PBEsol ΔSCF on HSE06 geometries gives a Si atom (bonded to 3 O at 1.62 to 1.65 Å and 1 Si at 2.46 Å; 1.3 Å from the defect's centre; 3.6 Å into the amorphous SiO2 from the interface) at an O vacancy (charge 0; 4.6 Å into the amorphous SiO2 from the interface) in a stack of orthorhombic Hf₀.₅Zr₀.₅O₂(100)/amorphous SiO₂ stack (remark: atoms' shifts narrowly missed their lab check; one small model of the interface; the alloy is an ordered stand-in; the frozen core made Si's shifts 12% too large in test molecules) a Si 2p core-level shift relative to the same atom in the defect-free structure of -0.43 eV, a Si 2p chemical shift due to initial-state effects, relative to the same atom in the defect-free system of 0.05 eV and a core-hole screening contribution to the Si 2p shift with respect to the same atom in the absence of the defect of -0.48 eV.